First-principles data

Formula  Symmetry  Case  Functional  Remark  Electron affinity χ [eV]
MnZnF4  P21/c  (010) surface, 7.2 Å film  hybrid DFT (HSE06)  not the ground state  3.8